Compound	Space group	System	Method	Cleavage energy [J m⁻²]
orthorhombic silicon monotelluride	Cmc2_1	nanosheet, 2-layer	LDA	0.3
monoclinic ordered HfS1.25Se0.25Te0.5	Pm	nanosheet, 1 ML	r²SCAN+D3(BJ)	0.3
orthorhombic TaMoS2Se2	Pmc2_1	nanosheet, 1 ML	r²SCAN+rVV10	0.4
tetragonal AcSbOSe2	P4/nmm	nanosheet, 1 ML	SevenNet-l3i5+D3(BJ) (machine-learned potential)	0.8
hexagonal indium zinc sulfide	P6_3mc	nanosheet, 1 ML	r²SCAN+D3(BJ)	0.6
monoclinic ordered SnS0.4Se1.6	C2/m	nanosheet, 1 ML	MACE-MPA-0+D3(BJ) (machine-learned potential)	0.4
rhombohedral tin(IV) selenide	R-3m	nanosheet, 2-layer	rVV10	0.4
monoclinic titanium tin sulfide TiSn3S8	P2/m	nanosheet, 1 ML	r²SCAN+D3(BJ)	0.3
orthorhombic TlCrO2Cl2	Pmm2	nanosheet, 1 ML	r²SCAN+rVV10	0.2
monoclinic ZrSSe	P2/m	nanosheet, 1 ML	rVV10	0.4
monoclinic vanadium palladium telluride VPdTe4	Cm	nanosheet, 1 ML	r²SCAN+D3(BJ)	0.5
monoclinic HfPtS3Se	Pm	nanosheet, 1 ML	PET-OMAD-S+D3(BJ) (machine-learned potential)	0.7
Pb2Bi2S5	P-3m1	sheet, 2 layers	rev-vdW-DF2	0.3
monoclinic ordered HfS1.75Se0.25	Cm	nanosheet, 2-layer	r²SCAN+rVV10	0.3
rhombohedral antimony monophosphide	R3m	nanosheet, 3-layer	r²SCAN+D3(BJ)	0.7
monoclinic Hf2TiS5Se	Cm	nanosheet, 1 ML	HSE06+D3	0.3